Calculated properties

## bare ruthenium(0001), reaction AlMe3 → C3H8Al* + H* (by C-H scission; AlMe3 = trimethylaluminium) at a full inhibitor layer of (dimethylamino)trimethylsilane (bound by SiMe3(NMe2) → SiC5H14N* + ½ H2; 1.9 per nm²), 1.57 nm² cell
optB88-vdW//r²SCAN+rVV10 results
remark: not checked against measurements; the inhibitors move aside, over an unknown barrier
final-state energy with products adsorbed, relative to reactants at infinite separation: -1.56 eV

## amorphous Si3N4, surface groups: 4.3 NH2/nm² + 4.3 NH/nm², reaction [CHO2]* + Ru(tmm)(CO)3 → [CHO2]Ru(tmm)(CO)2* + CO (Ru(tmm)(CO)3 = tricarbonyl(trimethylenemethane)ruthenium) at a full inhibitor layer of HCOOH (bound by HCOOH + NH2* → CHO2* + NH3; 4.3 per nm²), 1.16 nm² cell
ωB97M-V//r²SCAN+rVV10 results
remark: not checked against measurements; its edge-sharing tetrahedra may be unusually reactive; one patch of a glass that a learned potential made; the slab has a lower form
final-state energy with products adsorbed, relative to reactants at infinite separation: 0.40 eV
energy of the separated products relative to the separated reactants: 0.65 eV

## amorphous TiO2 with 4.1 OH per nm², reaction O-H* + HfCl4 → O-HfCl3* + HCl, 1.46 nm² cell
r²SCAN+rVV10 results
remark: not checked against measurements; one patch of a glass that a learned potential made
final-state energy with products adsorbed, relative to reactants at infinite separation: -1.64 eV
energy of the separated products relative to the separated reactants: -1.10 eV
reaction energy for desorption of the gaseous product: 0.54 eV

## splitting of CH3CH* into co-products CH3* and CH* on the (211) face of rhodium
r²SCAN+rVV10//rev-vdW-DF2 results
remark: not checked against measurements; the slab's lower magnetic state isn't used
ΔE_rxn (species adsorbed separately): -0.57 eV

## elementary step SiCl2F* + * → SiCl2* + F* on tetragonal MoSi2(112) with Si termination
r²SCAN+rVV10//rev-vdW-DF2 results
remark: not checked against measurements
ΔE_rxn (species adsorbed separately): -0.22 eV

## Ta((CH3)3CNH2)(NH2)* dissociation to Ta(NH2)* + (CH3)3CNH2* on ε-TaN(10-11) (N-terminated)
optB88-vdW//rev-vdW-DF2 results
remark: this method puts whole depositions too far uphill
ΔE_rxn (species adsorbed separately): -0.27 eV

## the reaction CH3C(O)CHC(CH2)O* → CH3C(O)CHCCH2* + O* on Si-terminated IrSi(011) (axes b < a < c)
optB88-vdW//rev-vdW-DF2 results
remark: not checked against measurements
ΔE_rxn (species adsorbed separately): 0.82 eV

## Ta(CH3O)2(ads) → Ta(CH3O)(ads) + CH3O(ads) on TaSi2(10-12) with Si termination
optB88-vdW//rev-vdW-DF2 results
remark: this method puts whole depositions too far uphill
ΔE_rxn (species adsorbed separately): -0.12 eV

## bare tungsten(110), reaction Hf(NMe2)4 → Hf(NMe2)3* + NMe2* (Hf(NMe2)4 = tetrakis(dimethylamido)hafnium) at a full inhibitor layer of 1,3-diisopropylimidazol-2-ylidene (bound by IiPr → C9H15N2* + ½ H2; 1.3 per nm²), 1.48 nm² cell
optB88-vdW//r²SCAN+rVV10 results
remark: not checked against measurements
final-state energy with products adsorbed, relative to reactants at infinite separation: -0.98 eV

## α-cristobalite SiO2(101) with 4.9 Si-H per nm², reaction Si-H* + Ru(tmm)(CO)3 → Si-Ru(CO)3(tmm·H)* (Ru(tmm)(CO)3 = tricarbonyl(trimethylenemethane)ruthenium), 1.63 nm² cell
rev-vdW-DF2//r²SCAN+rVV10 results
remark: not checked against measurements
final-state energy with products adsorbed, relative to reactants at infinite separation: -0.31 eV

## clean AlAs(110), reaction In(CH3)3(g) → In(CH3)2* + CH3* (dissociative adsorption; In(CH3)2 goes to the As atom and CH3 to the Al atom) at two bonded surface atoms (bare Al and bare As), 1.36 nm² cell
rev-vdW-DF2//r²SCAN+rVV10 results
remark: not checked against measurements
reaction energy from separated reactants to product: -1.83 eV

## reaction CH* → C* + H* on Si-terminated tetragonal WSi2(112)
r²SCAN+rVV10//rev-vdW-DF2 results
remark: not checked against measurements; the surface itself rearranges
ΔE_rxn (species adsorbed separately): 0.87 eV